Simulation summary

At the r2SCAN + spin-orbit coupling + Boltzmann transport with a constant mean free path level, hexagonal Sc5Sn3 (No. 193) (r2SCAN structure) (remark: not checked against measurements) shows a three-axis average of the transverse orbital MR at a field-mean free path product of 100 T nm of 2.0 %, a three-axis average of the transverse orbital MR at a field-mean free path product of 1000 T nm of 56 %, a longitudinal orbital magnetoresistance Δρ/ρ at Bℓ = 100 T nm, averaged over three axes of 0.78 % and a longitudinal orbital magnetoresistance Δρ/ρ at Bℓ = 1000 T nm, averaged over three axes of 18 %.
At the r2SCAN + spin-orbit coupling + Boltzmann transport with a constant mean free path level, cubic La4CoCd (No. 216) (r2SCAN structure) (remark: not checked against measurements) shows a three-axis average of the transverse orbital MR at a field-mean free path product of 100 T nm of 3.7 %, a three-axis average of the transverse orbital MR at a field-mean free path product of 1000 T nm of 93 %, a longitudinal orbital magnetoresistance Δρ/ρ at Bℓ = 100 T nm, averaged over three axes of 1.2 % and a longitudinal orbital magnetoresistance Δρ/ρ at Bℓ = 1000 T nm, averaged over three axes of 15 %.
At the r2SCAN + spin-orbit coupling + Boltzmann transport with a constant mean free path level, cubic ZrHg3 (No. 221) (r2SCAN structure) (remark: not checked against measurements; the lattice has imaginary phonons at 295 K in one or more functionals) shows a three-axis average of the transverse orbital MR at a field-mean free path product of 100 T nm of 0.78 %, a three-axis average of the transverse orbital MR at a field-mean free path product of 1000 T nm of 27 %, a longitudinal orbital magnetoresistance Δρ/ρ at Bℓ = 100 T nm, averaged over three axes of 0.35 % and a longitudinal orbital magnetoresistance Δρ/ρ at Bℓ = 1000 T nm, averaged over three axes of 11 %.
According to r2SCAN + spin-orbit coupling + Boltzmann transport with a constant mean free path, orthorhombic Nb3B3C (No. 63) (r2SCAN structure, axes c < a < b) (remark: not checked against measurements) has a three-axis average of the transverse orbital MR at a field-mean free path product of 100 T nm of 4.0 %, a three-axis average of the transverse orbital MR at a field-mean free path product of 1000 T nm of 93 %, a longitudinal orbital magnetoresistance Δρ/ρ at Bℓ = 100 T nm, averaged over three axes of 1.9 % and a longitudinal orbital magnetoresistance Δρ/ρ at Bℓ = 1000 T nm, averaged over three axes of 24 %.
According to r2SCAN + spin-orbit coupling + Boltzmann transport with a constant mean free path, tetragonal La2Ni2In (No. 127) (r2SCAN structure) (remark: not checked against measurements) has a three-axis average of the transverse orbital MR at a field-mean free path product of 100 T nm of 4.2 %, a three-axis average of the transverse orbital MR at a field-mean free path product of 1000 T nm of 82 %, a longitudinal orbital magnetoresistance Δρ/ρ at Bℓ = 100 T nm, averaged over three axes of 1.4 % and a longitudinal orbital magnetoresistance Δρ/ρ at Bℓ = 1000 T nm, averaged over three axes of 20 %.
At the r2SCAN + Boltzmann transport with a constant mean free path level, orthorhombic LuNiC2 (No. 38) (r2SCAN structure, axes a < b < c) (remark: not checked against measurements; the lattice has imaginary phonons at 295 K in one or more functionals) shows a three-axis average of the transverse orbital MR at a field-mean free path product of 100 T nm of 0.43 %, a three-axis average of the transverse orbital MR at a field-mean free path product of 1000 T nm of 19 %, a longitudinal orbital magnetoresistance Δρ/ρ at Bℓ = 100 T nm, averaged over three axes of 0.19 % and a longitudinal orbital magnetoresistance Δρ/ρ at Bℓ = 1000 T nm, averaged over three axes of 11 %.
At the HSE06 + Boltzmann transport with a constant mean free path level, WNi4 (I4/m) (r2SCAN structure) (remark: not checked against measurements) shows a three-axis average of the transverse orbital MR at a field-mean free path product of 100 T nm of 0.67 %, a three-axis average of the transverse orbital MR at a field-mean free path product of 1000 T nm of 21 %, a longitudinal orbital magnetoresistance Δρ/ρ at Bℓ = 100 T nm, averaged over three axes of 0.43 % and a longitudinal orbital magnetoresistance Δρ/ρ at Bℓ = 1000 T nm, averaged over three axes of 18 %.
According to PBEsol + Boltzmann transport with a constant mean free path, cubic GaTa4Se8 (No. 216) (r2SCAN structure) (remark: not checked against measurements) has a three-axis average of the transverse orbital MR at a field-mean free path product of 100 T nm of 0.90 %, a three-axis average of the transverse orbital MR at a field-mean free path product of 1000 T nm of 33 %, a longitudinal orbital magnetoresistance Δρ/ρ at Bℓ = 100 T nm, averaged over three axes of 0.22 % and a longitudinal orbital magnetoresistance Δρ/ρ at Bℓ = 1000 T nm, averaged over three axes of 4.1 %.
At the LAK + Boltzmann transport with a constant mean free path level, hexagonal Y3NiAl3Ge2 (No. 189) (r2SCAN structure) (remark: not checked against measurements) shows a three-axis average of the transverse orbital MR at a field-mean free path product of 100 T nm of 2.0 %, a three-axis average of the transverse orbital MR at a field-mean free path product of 1000 T nm of 48 %, a longitudinal orbital magnetoresistance Δρ/ρ at Bℓ = 100 T nm, averaged over three axes of 0.93 % and a longitudinal orbital magnetoresistance Δρ/ρ at Bℓ = 1000 T nm, averaged over three axes of 15 %.
At the LAK + Boltzmann transport with a constant mean free path level, B2 CuZn (r2SCAN structure) (remark: not checked against measurements) shows a three-axis average of the transverse orbital MR at a field-mean free path product of 100 T nm of 0.70 %, a three-axis average of the transverse orbital MR at a field-mean free path product of 1000 T nm of 14 %, a longitudinal orbital magnetoresistance Δρ/ρ at Bℓ = 100 T nm, averaged over three axes of 0.12 % and a longitudinal orbital magnetoresistance Δρ/ρ at Bℓ = 1000 T nm, averaged over three axes of 5.6 %.
According to LAK + Boltzmann transport with a constant mean free path, tetragonal TiAl2 (No. 141) (r2SCAN structure) (remark: not checked against measurements) has a three-axis average of the transverse orbital MR at a field-mean free path product of 100 T nm of 2.1 %, a three-axis average of the transverse orbital MR at a field-mean free path product of 1000 T nm of 53 %, a longitudinal orbital magnetoresistance Δρ/ρ at Bℓ = 100 T nm, averaged over three axes of 1.0 % and a longitudinal orbital magnetoresistance Δρ/ρ at Bℓ = 1000 T nm, averaged over three axes of 27 %.
According to HSE06 + Boltzmann transport with a constant mean free path, ullmannite-type PdSbTe (r2SCAN structure) (remark: not checked against measurements) has a three-axis average of the transverse orbital MR at a field-mean free path product of 100 T nm of 1.3 %, a three-axis average of the transverse orbital MR at a field-mean free path product of 1000 T nm of 48 %, a longitudinal orbital magnetoresistance Δρ/ρ at Bℓ = 100 T nm, averaged over three axes of 0.85 % and a longitudinal orbital magnetoresistance Δρ/ρ at Bℓ = 1000 T nm, averaged over three axes of 33 %.
According to LAK + Boltzmann transport with a constant mean free path, ε-HfH2 (I4/mmm) (r2SCAN structure) (remark: not checked against measurements) has a three-axis average of the transverse orbital MR at a field-mean free path product of 100 T nm of 1.5 %, a three-axis average of the transverse orbital MR at a field-mean free path product of 1000 T nm of 69 %, a longitudinal orbital magnetoresistance Δρ/ρ at Bℓ = 100 T nm, averaged over three axes of 0.76 % and a longitudinal orbital magnetoresistance Δρ/ρ at Bℓ = 1000 T nm, averaged over three axes of 23 %.
According to r2SCAN + spin-orbit coupling + Boltzmann transport with a constant mean free path, tetragonal Ba3Ir4Ge16 (No. 139) (r2SCAN structure) (remark: not checked against measurements) has a three-axis average of the transverse orbital MR at a field-mean free path product of 100 T nm of 5.3 %, a three-axis average of the transverse orbital MR at a field-mean free path product of 1000 T nm of 140 %, a longitudinal orbital magnetoresistance Δρ/ρ at Bℓ = 100 T nm, averaged over three axes of 1.8 % and a longitudinal orbital magnetoresistance Δρ/ρ at Bℓ = 1000 T nm, averaged over three axes of 23 %.
According to HSE06 + Boltzmann transport with a constant mean free path, L12 Pt3Ag (Pm-3m) (r2SCAN structure) (remark: not checked against measurements) has a three-axis average of the transverse orbital MR at a field-mean free path product of 100 T nm of 2.5 %, a three-axis average of the transverse orbital MR at a field-mean free path product of 1000 T nm of 54 %, a longitudinal orbital magnetoresistance Δρ/ρ at Bℓ = 100 T nm, averaged over three axes of 1.1 % and a longitudinal orbital magnetoresistance Δρ/ρ at Bℓ = 1000 T nm, averaged over three axes of 19 %.
According to r2SCAN + spin-orbit coupling + Boltzmann transport with a constant mean free path, C11b Zr2Pd (r2SCAN structure) (remark: not checked against measurements) has a three-axis average of the transverse orbital MR at a field-mean free path product of 100 T nm of 0.64 %, a three-axis average of the transverse orbital MR at a field-mean free path product of 1000 T nm of 24 %, a longitudinal orbital magnetoresistance Δρ/ρ at Bℓ = 100 T nm, averaged over three axes of 0.32 % and a longitudinal orbital magnetoresistance Δρ/ρ at Bℓ = 1000 T nm, averaged over three axes of 13 %.
According to r2SCAN + Boltzmann transport with a constant mean free path, tetragonal ScNi2Si2 (No. 139) (r2SCAN structure) (remark: not checked against measurements) has a three-axis average of the transverse orbital MR at a field-mean free path product of 100 T nm of 0.74 %, a three-axis average of the transverse orbital MR at a field-mean free path product of 1000 T nm of 25 %, a longitudinal orbital magnetoresistance Δρ/ρ at Bℓ = 100 T nm, averaged over three axes of 0.38 % and a longitudinal orbital magnetoresistance Δρ/ρ at Bℓ = 1000 T nm, averaged over three axes of 12 %.
At the LAK + Boltzmann transport with a constant mean free path level, hexagonal WNiP2 (No. 194) (r2SCAN structure) (remark: not checked against measurements) shows a three-axis average of the transverse orbital MR at a field-mean free path product of 100 T nm of 1.3 %, a three-axis average of the transverse orbital MR at a field-mean free path product of 1000 T nm of 65 %, a longitudinal orbital magnetoresistance Δρ/ρ at Bℓ = 100 T nm, averaged over three axes of 0.63 % and a longitudinal orbital magnetoresistance Δρ/ρ at Bℓ = 1000 T nm, averaged over three axes of 15 %.
At the LAK + Boltzmann transport with a constant mean free path level, monoclinic strontium triarsenide (No. 12) (r2SCAN structure, axes c < b < a) (remark: not checked against measurements; without dispersion, so weakly bound layers or chains may lie too far apart; its Fermi surface is small, so slight doping could change this greatly) shows a three-axis average of the transverse orbital MR at a field-mean free path product of 100 T nm of 13 %, a three-axis average of the transverse orbital MR at a field-mean free path product of 1000 T nm of 440 %, a longitudinal orbital magnetoresistance Δρ/ρ at Bℓ = 100 T nm, averaged over three axes of 3.9 % and a longitudinal orbital magnetoresistance Δρ/ρ at Bℓ = 1000 T nm, averaged over three axes of 19 %.
According to LAK + Boltzmann transport with a constant mean free path, hexagonal LaCu2 (No. 191) (r2SCAN structure) (remark: not checked against measurements) has a three-axis average of the transverse orbital MR at a field-mean free path product of 100 T nm of 0.90 %, a three-axis average of the transverse orbital MR at a field-mean free path product of 1000 T nm of 34 %, a longitudinal orbital magnetoresistance Δρ/ρ at Bℓ = 100 T nm, averaged over three axes of 0.40 % and a longitudinal orbital magnetoresistance Δρ/ρ at Bℓ = 1000 T nm, averaged over three axes of 10 %.
According to r2SCAN + spin-orbit coupling + Boltzmann transport with a constant mean free path, orthorhombic palladium monosilicide (r2SCAN structure, axes b < a < c) (remark: not checked against measurements) has a three-axis average of the transverse orbital MR at a field-mean free path product of 100 T nm of 1.6 %, a three-axis average of the transverse orbital MR at a field-mean free path product of 1000 T nm of 36 %, a longitudinal orbital magnetoresistance Δρ/ρ at Bℓ = 100 T nm, averaged over three axes of 0.46 % and a longitudinal orbital magnetoresistance Δρ/ρ at Bℓ = 1000 T nm, averaged over three axes of 9.7 %.
At the LAK + Boltzmann transport with a constant mean free path level, hexagonal Zr5Al3C (No. 193) (r2SCAN structure) (remark: not checked against measurements) shows a three-axis average of the transverse orbital MR at a field-mean free path product of 100 T nm of 2.6 %, a three-axis average of the transverse orbital MR at a field-mean free path product of 1000 T nm of 62 %, a longitudinal orbital magnetoresistance Δρ/ρ at Bℓ = 100 T nm, averaged over three axes of 1.4 % and a longitudinal orbital magnetoresistance Δρ/ρ at Bℓ = 1000 T nm, averaged over three axes of 29 %.
According to PBEsol + Boltzmann transport with a constant mean free path, hexagonal YPt2Sn (No. 194) (r2SCAN structure) (remark: not checked against measurements) has a three-axis average of the transverse orbital MR at a field-mean free path product of 100 T nm of 1.4 %, a three-axis average of the transverse orbital MR at a field-mean free path product of 1000 T nm of 34 %, a longitudinal orbital magnetoresistance Δρ/ρ at Bℓ = 100 T nm, averaged over three axes of 0.94 % and a longitudinal orbital magnetoresistance Δρ/ρ at Bℓ = 1000 T nm, averaged over three axes of 24 %.
At the LAK + Boltzmann transport with a constant mean free path level, tetragonal HfCo2Si2 (No. 139) (r2SCAN structure) (remark: not checked against measurements) shows a three-axis average of the transverse orbital MR at a field-mean free path product of 100 T nm of 0.82 %, a three-axis average of the transverse orbital MR at a field-mean free path product of 1000 T nm of 30 %, a longitudinal orbital magnetoresistance Δρ/ρ at Bℓ = 100 T nm, averaged over three axes of 0.35 % and a longitudinal orbital magnetoresistance Δρ/ρ at Bℓ = 1000 T nm, averaged over three axes of 9.6 %.
According to PBEsol + Boltzmann transport with a constant mean free path, monoclinic Y2Al3Si2 (No. 12) (r2SCAN structure, axes b < c < a) (remark: not checked against measurements) has a three-axis average of the transverse orbital MR at a field-mean free path product of 100 T nm of 1.4 %, a three-axis average of the transverse orbital MR at a field-mean free path product of 1000 T nm of 45 %, a longitudinal orbital magnetoresistance Δρ/ρ at Bℓ = 100 T nm, averaged over three axes of 0.99 % and a longitudinal orbital magnetoresistance Δρ/ρ at Bℓ = 1000 T nm, averaged over three axes of 32 %.
According to LAK + Boltzmann transport with a constant mean free path, Lu4B3C4 (P-1) (r2SCAN structure, axes a < b < c) (remark: not checked against measurements) has a three-axis average of the transverse orbital MR at a field-mean free path product of 100 T nm of 1.0 %, a three-axis average of the transverse orbital MR at a field-mean free path product of 1000 T nm of 41 %, a longitudinal orbital magnetoresistance Δρ/ρ at Bℓ = 100 T nm, averaged over three axes of 0.56 % and a longitudinal orbital magnetoresistance Δρ/ρ at Bℓ = 1000 T nm, averaged over three axes of 18 %.
At the PBEsol + Boltzmann transport with a constant mean free path level, fully lithiated graphite (LiC6) (r2SCAN structure) (remark: not checked against measurements) shows a three-axis average of the transverse orbital MR at a field-mean free path product of 100 T nm of 0.53 %, a three-axis average of the transverse orbital MR at a field-mean free path product of 1000 T nm of 16 %, a longitudinal orbital magnetoresistance Δρ/ρ at Bℓ = 100 T nm, averaged over three axes of 0.12 % and a longitudinal orbital magnetoresistance Δρ/ρ at Bℓ = 1000 T nm, averaged over three axes of 4.9 %.
At the r2SCAN + Boltzmann transport with a constant mean free path level, Mg3Ir (P63/mmc) (r2SCAN structure) (remark: not checked against measurements) shows a three-axis average of the transverse orbital MR at a field-mean free path product of 100 T nm of 1.2 %, a three-axis average of the transverse orbital MR at a field-mean free path product of 1000 T nm of 29 %, a longitudinal orbital magnetoresistance Δρ/ρ at Bℓ = 100 T nm, averaged over three axes of 0.78 % and a longitudinal orbital magnetoresistance Δρ/ρ at Bℓ = 1000 T nm, averaged over three axes of 14 %.
According to r2SCAN + spin-orbit coupling + Boltzmann transport with a constant mean free path, orthorhombic LuOsB2 (No. 62) (r2SCAN structure, axes b < a < c) (remark: not checked against measurements) has a three-axis average of the transverse orbital MR at a field-mean free path product of 100 T nm of 2.2 %, a three-axis average of the transverse orbital MR at a field-mean free path product of 1000 T nm of 71 %, a longitudinal orbital magnetoresistance Δρ/ρ at Bℓ = 100 T nm, averaged over three axes of 0.59 % and a longitudinal orbital magnetoresistance Δρ/ρ at Bℓ = 1000 T nm, averaged over three axes of 9.5 %.
According to LAK + Boltzmann transport with a constant mean free path, monoclinic Zr2Cu (No. 12) (r2SCAN structure, axes b < c < a) (remark: not checked against measurements) has a three-axis average of the transverse orbital MR at a field-mean free path product of 100 T nm of 1.9 %, a three-axis average of the transverse orbital MR at a field-mean free path product of 1000 T nm of 50 %, a longitudinal orbital magnetoresistance Δρ/ρ at Bℓ = 100 T nm, averaged over three axes of 1.2 % and a longitudinal orbital magnetoresistance Δρ/ρ at Bℓ = 1000 T nm, averaged over three axes of 26 %.
According to HSE06 + Boltzmann transport with a constant mean free path, tetragonal zirconium(II) hydride (r2SCAN structure) (remark: not checked against measurements) has a three-axis average of the transverse orbital MR at a field-mean free path product of 100 T nm of 1.6 %, a three-axis average of the transverse orbital MR at a field-mean free path product of 1000 T nm of 72 %, a longitudinal orbital magnetoresistance Δρ/ρ at Bℓ = 100 T nm, averaged over three axes of 0.84 % and a longitudinal orbital magnetoresistance Δρ/ρ at Bℓ = 1000 T nm, averaged over three axes of 25 %.
At the LAK + Boltzmann transport with a constant mean free path level, molybdenum borosilicide (T2) (r2SCAN structure) (remark: not checked against measurements) shows a three-axis average of the transverse orbital MR at a field-mean free path product of 100 T nm of 4.1 %, a three-axis average of the transverse orbital MR at a field-mean free path product of 1000 T nm of 60 %, a longitudinal orbital magnetoresistance Δρ/ρ at Bℓ = 100 T nm, averaged over three axes of 2.1 % and a longitudinal orbital magnetoresistance Δρ/ρ at Bℓ = 1000 T nm, averaged over three axes of 23 %.